Calculated properties

bare W(110), reaction Hf(NMe2)4 → C8H23HfN4* + H* (by C-H scission; Hf(NMe2)4 = tetrakis(dimethylamido)hafnium) at a full inhibitor layer of phenylphosphonic acid (bound by PhPO3H2 → PC6H6O3* + ½ H2; 2.0 per nm²), 1.48 nm² cell, gas at 10 Pa by transition-state theory on r²SCAN+rVV10 (remark: not checked against measurements; an unconfirmed saddle; other bonds change too; the true top may be higher; with estimated vibrations) => log10 of the forward prefactor in s⁻¹ at 250 °C, with the adsorbed state as the initial state 8.5, lg(k/s⁻¹) for the reaction starting from the adsorbed state, 250 °C 11.1
amorphous MoO3 with 4.1 OH/nm² (model of the native oxide on Mo), reaction O-[C4H12NSi]* + MoCl5 → O-MoCl4* + [C4H12NSi]Cl at a full inhibitor layer of bis(dimethylamino)dimethylsilane (bound by SiMe2(NMe2)2 + H* → SiC4H12N* + C2H7N; 2.0 per nm²), less one molecule per cell,, 1.46 nm² periodic slab, gas held at 10 Pa by transition-state theory on rev-vdW-DF2//r²SCAN+rVV10 (remark: not checked against measurements; an unconfirmed saddle; one patch of a glass that a learned potential made; with estimated vibrations) => lg(k/s⁻¹) for the reaction starting from the adsorbed state, 400 °C 0.8
bare copper(110), HfCl4 adsorbed on a full inhibitor layer of butanethiol (bound by BuSH → C4H9S* + ½ H2; 5.6 per nm²), 1.08 nm² periodic slab, gas held at 10 Pa by transition-state theory on r²SCAN+rVV10 (remark: not checked against measurements; with estimated vibrations) => log10(equilibrium coverage) of the molecularly adsorbed species at 250 °C, as a fraction of sites and with reactions neglected -10.3
F-terminated TiN(111) (a full F monolayer on the sites of the next N layer), reaction F* + HfCp(NMe2)3 → NMe2* + Hf(C5H5)F(NMe2)2 (HfCp(NMe2)3 = (cyclopentadienyl)tris(dimethylamido)hafnium), 0.93 nm² supercell by r²SCAN+rVV10 (remark: this method missed its lab check on barriers; a lower path may exist; a structure isn't fully relaxed; crowded by its periodic images) => E_TS − E_IS, with the adsorbed state as initial state (IS) 2.31 eV, ΔE_TS (vs. separated reactants) 1.57 eV
hydroxylated (0001) surface of hexagonal La2O3 with 10.0 OH groups per nm², reaction O-H* + Ru(tmm)(CO)3 → O-Ru(CO)3(tmm·H)* (Ru(tmm)(CO)3 = tricarbonyl(trimethylenemethane)ruthenium), 1.20 nm² periodic slab, gas held at 10 Pa by transition-state theory on rev-vdW-DF2//r²SCAN+rVV10 (remark: this method missed its lab check on sticking probabilities; includes a rearrangement of the surface; the product can fall back, so it assumes a further step that takes 1 s; the saddle may be that of another motion; the slab has a lower form; the surface has many forms, and lower ones may exist; with estimated vibrations) => log10(r_net / s⁻¹) per site at 150 °C, competing reactions neglected -14.1, log10(r_net / s⁻¹) per site at 250 °C, competing reactions neglected -14.3, log10(r_net / s⁻¹) per site at 350 °C, competing reactions neglected -14.4, log10(r_net / s⁻¹) per site at 450 °C, competing reactions neglected -14.5
bare molybdenum(110), reaction C5H9O* + H2 → C5H10O + H* at a full inhibitor layer of pivalic acid (bound by tBuCOOH → C5H9O* + O* + ½ H2; 2.6 per nm²), 1.54 nm² supercell by r²SCAN+rVV10 => transition-state Bader charge of the reacting C atom 0.00 e, transition-state Bader charge of the reacting O atom -1.16 e
amorphous Si3N4 with F and NH surface densities of 4.3 and 4.3 nm⁻², respectively, reaction RuCp2 → Ru(C5H5)* + C5H5* (opening one of the surface's Si-N bonds; RuCp2 = bis(cyclopentadienyl)ruthenium), 1.16 nm² supercell by ωB97M-V//r²SCAN+rVV10 (remark: not checked against measurements; its edge-sharing tetrahedra may be unusually reactive; one patch of a glass that a learned potential made; the slab has a lower form) => reaction energy with the products still adsorbed, referenced to the separated reactants 2.15 eV
a-HfO2 slab with 6.7 surface OH per nm², tris(methylcyclopentadienyl)yttrium adsorbed on a full inhibitor layer of butanethiol (bound by BuSH + OH* → C4H9S* + H2O; 3.3 per nm²), less one molecule per cell,, 1.19 nm² supercell by transition-state theory on r²SCAN+rVV10 (remark: not checked against measurements; one patch of a glass that a learned potential made; with estimated vibrations) => Arrhenius activation energy of molecular desorption at 250 °C 1.41 eV, log10 of the prefactor of molecular desorption in s⁻¹ at 250 °C 19.8, log10 of the molecular desorption rate constant in s⁻¹ at 150 °C 3.0, log10 of the molecular desorption rate constant in s⁻¹ at 250 °C 6.2, log10 of the molecular desorption rate constant in s⁻¹ at 350 °C 8.4
amorphous WO3 with 4.1 OH per nm² (a model of tungsten's native oxide), H2 adsorbed on a full inhibitor layer of 3-hexyne (bound by hexyne + H* → C6H11*; 2.7 per nm²), 1.46 nm² cell, gas at 10 Pa by transition-state theory on rev-vdW-DF2//r²SCAN+rVV10 (remark: r2SCAN+rVV10 missed its lab check on layers' densities and losses; one patch of a glass that a learned potential made) => log10(equilibrium coverage) of the molecularly adsorbed species at 250 °C, as a fraction of sites and with reactions neglected -8.7
a-Al2O3 slab with 7.2 surface OH per nm², reaction O-[C8H11O2Si]* + MoCl5 → O-MoCl4* + [C8H11O2Si]Cl at a full inhibitor layer of trimethoxy(phenyl)silane (bound by SiPh(OMe)3 + H* → SiC8H11O2* + CH4O; 1.8 per nm²), less one molecule per cell,, 1.11 nm² supercell by HSE06-D3(BJ)//r²SCAN+rVV10 (remark: not checked against measurements; one patch of a glass that a learned potential made; the slab has a lower form) => reaction energy with the products still adsorbed, referenced to the separated reactants -2.34 eV, overall reaction energy, separated reactants to separated products -0.44 eV
α-cristobalite SiO2(101) with 4.9 single silanols per nm², methoxo(methyl)bis(methylcyclopentadienyl)hafnium adsorbed, 1.63 nm² cell by transition-state theory on rev-vdW-DF2//r²SCAN+rVV10 (remark: not checked against measurements) => Arrhenius activation energy of molecular desorption at 250 °C 0.90 eV, log10 of the molecular desorption rate constant in s⁻¹ at 150 °C 8.8, log10 of the molecular desorption rate constant in s⁻¹ at 250 °C 10.9, log10 of the molecular desorption rate constant in s⁻¹ at 350 °C 12.3
OH-functionalized 4H-SiC(0001) with one group on each top-layer Si atom, reaction O-H* + Hf(OtBu)4 → O-Hf(OtBu)3* + tBuOH (Hf(OtBu)4 = tetrakis(tert-butoxo)hafnium), 1.80 nm² supercell by r²SCAN+rVV10 (remark: on the hexagonally stacked one of this polytype's two terraces) => transition-state Bader charge of the reacting Hf atom 2.72 e